DFT results

scalar-relativistic LDA run on an isolated pair of neutral Rb and Cs atoms, lowest electronic state found, relative to the separate atoms (remark: not checked against measurements) finished: interaction energy ΔE_int at 2.4 Å = 2.763 eV, interaction energy ΔE_int at 2.6 Å = 1.384 eV, interaction energy ΔE_int at 2.8 Å = 0.628 eV, interaction energy ΔE_int at 3 Å = 0.184 eV, interaction energy ΔE_int at 3.25 Å = -0.160 eV, interaction energy ΔE_int at 3.5 Å = -0.377 eV
rev-vdW-DF2 run on the reaction SiBrCH3* → CH3* + SiBr* on Si-terminated Mo3Si(110) (remark: this method missed its lab check) finished: E_a from the adsorbed reactant = 1.31 eV
ωB97M-V//ωB97X-D3(BJ) run on the gas-phase dissociative ionization e⁻ + CF3CH2 → CH2=CF2 + F⁺ + 2 e⁻, parent molecule: 2,2,2-trifluoroethyl radical (remark: not checked against measurements) finished: E_th (thermochemical, 0 K) = 20.06 eV
collision-limit rate theory on r2SCAN-D4//ωB97X-D3(BJ) run on gas-phase oxidative-addition pathway from Co(CO)3 + SiH4 to CoH(SiH3)(CO)3 (remark: the same calculation in ωB97M-V missed its lab check on rates; no saddle was found, and the real rate may be far lower; one step's saddle wasn't found in DFT; may be far slower at low pressure; the bond is only partly broken in the product) finished: log10 rate constant (upper bound, cm3 molecule-1 s-1, 100 °C, high-P limit) = -9.4, log10 rate constant (upper bound, cm3 molecule-1 s-1, 200 °C, high-P limit) = -9.3, log10 rate constant (upper bound, cm3 molecule-1 s-1, 300 °C, high-P limit) = -9.3, log10 rate constant (upper bound, cm3 molecule-1 s-1, 400 °C, high-P limit) = -9.2
ωB97M-V/SMD//B3LYP-D4 run on intermediate in the aqueous cleavage of the In-N bond of [In(OH)3-NH2]⁻ (a cluster model of InN in an alkali) by HCl, 3 further explicit waters, etchant at 1 mol/L, its parts already together, a path on which the metal first binds the new group; at this point: with the bond whole and a new group other than water on the metal finished: In–N(leaving group) Wiberg bond index = 0.31, charge of the central In in Knizia's intrinsic atomic orbital scheme = 1.44 e, leaving N atom charge (IAO) = -0.81 e, In-Cl Wiberg bond order (new bond) = 0.58
r2SCAN+rVV10 run on pristine Cu(111), inhibitor layer of tris(dimethylamino)(methyl)silane (bound by SiMe(NMe2)3 → SiC7H20N3* + ½ H2), 1.48 nm² supercell (remark: this method missed its lab check on layers' densities and losses; the full layer is unfavourable at 200 °C and 100 Pa; this layer may not form) finished: reaction energy per newly adsorbed molecule as the surface density rises from 1.3 to 2 molecules/nm² = -0.09 eV, reaction energy per newly adsorbed molecule as the surface density rises from 2 to 2.7 molecules/nm² = 0.34 eV
HISS run on alpha-quartz SiO2 [P3221], Zr on Si's site, net spin 0 μB at charge 0 and 1 μB at charge -1 (remark: the same atoms are lower as another defect; such values missed their lab check) finished: Franck–Condon shift d_FC in charge state 0, from the geometry of charge state -1 = 1.69 eV, Huang–Rhys factor on the q = 0 potential energy surface, starting from the q = -1 structure = 62, effective phonon energy at charge 0, 0/-1 configuration coordinate = 23 meV, effective phonon energy at charge -1, 0/-1 configuration coordinate = 27 meV, PL band width W(0 K) for hole capture by the -1 state = 0.62 eV
r2SCAN run on near-interfacial V_O defect with one H atom added, a-Al2O3 on a-InGa3Zn2O8, 1.2 Å into the a-Al2O3 from interface 1 (remark: one site in one model; the passivant doesn't stay bonded at the defect; its depth differs with its charge; this method missed its lab check) finished: O–H interatomic distance, q = +3 = 0.983 Å, harmonic O-H stretch frequency at charge +3 = 3351 cm⁻¹, anharmonic ν(O-H), q = +3 = 3063 cm⁻¹, O-D stretch frequency in the harmonic approximation, charge state +3 = 2439 cm⁻¹, ν_anh(O-D), charge +3 = 2288 cm⁻¹